Calculated properties

## surface reaction COOH_ads → CO2_ads + H_ads on Rh(211) with 5.6 × 10¹⁴ cm⁻² of preadsorbed CO, in-plane cell area 1.07 nm²
r²SCAN+rVV10//rev-vdW-DF2 results
remark: not checked against measurements; the slab's lower magnetic state isn't used
reaction energy (each species adsorbed separately): 0.16 eV

## (101)-oriented alpha-cristobalite SiO2 with a silanol number of 4.9 OH/nm2 (all single silanols), reaction O-SiH2I* + OH → O-SiHI* + H2O (hydrogen abstraction by a radical; following O-H* + SiH2I2 → O-SiH2I* + HI; the grafted Si is bonded to one O of the surface), in-plane supercell area of 1.63 nm²
r²SCAN+rVV10 results
remark: not checked against measurements
reaction energy (from the separated reactants to the separated products): -1.30 eV
reaction energy (from the separated reactants to the separated products, at the best site found): -1.35 eV
reaction energy (from the separated reactants to the adsorbed products, before desorption): -1.86 eV
desorption energy of the gaseous product: 0.55 eV

## Langmuir–Hinshelwood step Al(CH3)(a) + H(a) → Al(a) + CH4(a) on the Al-terminated (100) face of NiAl
optB88-vdW//rev-vdW-DF2 results
remark: this method puts whole depositions too far uphill
reaction energy (each species adsorbed separately): 0.50 eV

## elementary step Al(C2H5)F* + * → AlF* + C2H5* on Al-terminated Ni2Al3(10-11)
rev-vdW-DF2 results
remark: this method puts whole depositions too far uphill
reaction energy (each species adsorbed separately): -0.36 eV